Computed values

crystal & system & functional & remark & quadrupole coupling C_Q of ¹¹⁵In [MHz] \\
\hline
reduced-density amorphous InGaZnO$_{4}$ (ρ = 5.53 g cm⁻³) & In atom (bonded to 6 O; 3.00 Å from the defect) at interstitial H (charge +1; as a hydroxyl; nearest metals Ga at 2.3 Å, Ga at 2.3 Å, Zn at 2.5 Å, In at 2.9 Å and In at 3.0 Å) & LAK on r²SCAN geometries & such values missed their lab check, which had only other elements; a learned potential made the glass; includes a lasting rearrangement of the glass; the sign means little, as η is near 1 & 103 \\